DFT results

| Crystal | Symmetry | Functional | Optical absorption per unit volume of a small spherical particle in water between 400 and 700 nm [μm²/μm³] | Optical absorption per unit volume of a small spherical particle in water between 700 and 1350 nm [μm²/μm³] |
|---|---|---|---|---|
| Y6Ir5Pd | Immm | r²SCAN | 25 | 4.7 |
| Ti-Mo-Re compound TiMoRe | Cmcm | r²SCAN | 8.5 | 3.8 |
| Pd-Zn-In compound Pd2ZnIn | P4/mmm | r²SCAN | 34 | 2.0 |
| LaY3Ag4 | P4/mmm | r²SCAN | 31 | 7.3 |
| Fe9ZnSi2 | I4/mmm | r²SCAN | 15 | 6.4 |
| yttrium platinum germanide (Y5Pt2Ge5) | C2/m | r²SCAN | 16 | 5.3 |
| Sr-Rh-Ga compound SrRhGa4 | Pmma | r²SCAN | 13 | 4.2 |
| AcCu2GeSi | I4mm | r²SCAN | 15 | 7.7 |